DFT results

Within r2SCAN+rVV10, C12H22N6O10 (space group P-1) is found to have a ΔHf of -0.26 eV atom⁻¹. Hf2 Rh1 Zn1 (space group P4/mmm) was studied in r²SCAN, where its ΔHf equals -0.55 eV atom⁻¹. Within r²SCAN, RhSi3P3 (space group P21) is found to have a ΔHf of -0.47 eV atom⁻¹. Within r²SCAN, H1 Na1 O4 Si1 Zn1 (space group P212121) is found to have a ΔHf of -2.16 eV atom⁻¹. Al1 Co2 Sc6 (space group Immm) was studied in r²SCAN, where its ΔHf equals -0.25 eV atom⁻¹. Cl6 K1 Pd1 Zn1 (space group C2) was studied in r2SCAN+rVV10, where its ΔHf equals -1.26 eV atom⁻¹. Within r²SCAN, Hf2 Pt4 Zn3 (space group C2/m) is found to have a ΔHf of -0.85 eV atom⁻¹. kingstonite (Rh3S4) was studied in r²SCAN, where its ΔHf equals -0.62 eV atom⁻¹. Experiment gives it a formation enthalpy of -357.73 kJ/mol (298 K). Within r²SCAN, Au4 Pd3 Y1 (space group Immm) is found to have a ΔHf of -0.49 eV atom⁻¹. Within r²SCAN, As2 Mg1 Pd7 Te2 (space group I4/mmm) is found to have a ΔHf of -0.42 eV atom⁻¹. Sc6 Se5 Zn1 (space group C2/m) was studied in r²SCAN, where its ΔHf equals -1.58 eV atom⁻¹. Within r2SCAN+rVV10, K2PaUS6 (space group P4/mmm) is found to have a ΔHf of -1.68 eV atom⁻¹. ordered Ba0.05Sr0.95 (space group P4/mmm) was studied in r²SCAN, where its ΔHf equals 0.00 eV atom⁻¹. PdCu2Al3 (space group P4/mmm) was studied in r²SCAN, where its ΔHf equals -0.44 eV atom⁻¹. Within r²SCAN, Al1 Ir1 Pt1 Ti1 (space group I-4m2) is found to have a ΔHf of -1.06 eV atom⁻¹. CaLa2FeO6 (space group C2/m) was studied in r2SCAN+U, where its ΔHf equals -2.98 eV atom⁻¹.